Computed values

Rh in Fm3̄m, freestanding 3.04-nm-thick (100)-oriented thin film, 16 atomic layers, 300 K, current along [011], by projection on atomic spheres by DFT-r2SCAN => fraction of the ballistic conductance carried by surface states (more than 75% of their weight within 5 Å of the surface) 2 %
CoSi2 in Fm-3m, free-standing 4.91 nm thick (111) film, 48 atomic layers, both faces Si-terminated and cut 0.77 Å above the next Co layer, 300 K, current along [10-1], by projection on atomic spheres by DFT-r2SCAN => fraction of the ballistic conductance carried by surface states (more than 75% of their weight within 5 Å of the surface) 4 %
Al₃Sc in Pm3̄m, freestanding 3.06-nm-thick (100)-oriented thin film, 15 atomic layers, both faces Al-terminated, 300 K, current along [010], by projection on atomic spheres by DFT-r2SCAN => fraction of the ballistic conductance carried by surface states (more than 75% of their weight within 5 Å of the surface) 1 %
Ir in Fm3̄m, freestanding 3.11-nm-thick (111)-oriented thin film, 14 atomic layers, with 7.8 H atoms/nm² adsorbed in an ordered layer on the top face, 300 K, current along [10-1], by projection on atomic spheres by DFT-r2SCAN => fraction of the ballistic conductance carried by surface states (more than 75% of their weight within 5 Å of the surface) 0.0 %